Computed values

Formula; Space group; Case; Method; Remark; Result; measured
CaAl2O4; P21/c; (10-1) surface; r2SCAN; perhaps lowered by a distortion; surface energy per unit area 1.3 J m⁻²; -
Ca3Pt2Ga intermetallic; #227; -; PBEsol; -; "highest magnetic moment on any atom 0.05 Bohr magnetons; saturation magnetisation μ_0M_s 0.04 T; magnitude of the spin polarisation of the Fermi-level density of states 7 %"; -
orthorhombic perovskite CaO3V; -; -; HSE06, on the structure from r2SCAN+U, of the electrons alone, at long wavelengths; -; "Δn 0.116; refractive index 2.451"; -
holmium antimonide (Ho4Sb3); #220; -; r2SCAN; -; incompressibility 74 GPa; -
Ag16CuHg7O32Si8; #3; -; HSE06; -; computed band gap Eg 1.6 eV; -
platinum zinc germanide (PtZnGe); #216; (111) facet; RPBE; -; RPBE molecular adsorption energy of O2 -0.55 eV; -
Fe3Si2O8; P21/c; (100) surface; r2SCAN+U; -; energy of adsorption Ead of H bound to an anion -1.26 eV; -
rock-salt titanium monocarbide; -; (100) facet; r2SCAN+rVV10; -; surface energy per unit area 2.1 J m⁻²; TiC (Fm-3m): mean surface energy 1.19 J/m² (face)
Ta3In intermetallic; #223; (211) facet; r2SCAN; on (211), with the saddle 0.81 eV below the gas; dissociative adsorption barrier of gas-phase H2O (r2SCAN) 0.00 eV; -
ZrNb2 intermetallic; #139; (103) facet, slab: large; r2SCAN; -; energy of fluorine adsorption with the regularized-restored SCAN (r²SCAN) functional -2.717 eV; -
gadolinium niobium vanadium oxide (Gd8Nb7VO32); #5; -; HSE06; -; computed SOC-corrected band gap 4.58 eV; -
TbMgGa3 intermetallic; #63; -; r2SCAN; -; volume per atom 21 Å³ per atom; -
Y7Mn8SiTe8O48; P1; -; r2SCAN+U; -; formation enthalpy -2.2 eV atom⁻¹; -
SrZnIn3 intermetallic; #107; -; r2SCAN; -; incompressibility 47 GPa; -
BaPdZn intermetallic; #11; spin polarisation off; r2SCAN; -; formation enthalpy -0.5 eV atom⁻¹; -
FeCuAl intermetallic; #129; (103) facet, slab: large; learned potential, on a structure that it relaxed and DFT didn't; -; ΔE_O* (MLFF energy and relaxation, not DFT-relaxed) -0.987 eV; -
Br2NbS2; #12; -; HSE06; -; computed direct band gap 2.35 eV; -
TiTe3; P21/m; (10-2) surface; r2SCAN+D4; -; WF 4.6 eV; -
lead praseodymium iodide (PbPr2I2); #166; -; HSE06; 4f levels left out; computed band gap Eg 0.3 eV; -
Ag7Ba8F8NaTe8; #119; (102) facet; r2SCAN+rVV10; -; surface energy per unit area 0.5 J m⁻²; -
Rh7Te10; P-1; -; r2SCAN; -; magnetic moment per atom 0.0 μ_B/atom; -
yttrium zirconium oxide (Y2ZrO5); #15; -; r2SCAN; -; "shear modulus G 53 GPa; E-modulus 142 GPa"; -
Ag8F28Ga4Mg3W; #6; -; r2SCAN; -; "highest magnetic moment on any atom 1.39 Bohr magnetons; saturation magnetisation μ_0M_s 0.00 T; energy by which FM order is favored over the best competing order -22 meV per magnetic atom"; -
lithium hafnium germanide (LiHfGe); #139; -; r2SCAN; -; formation enthalpy -0.6 eV atom⁻¹; -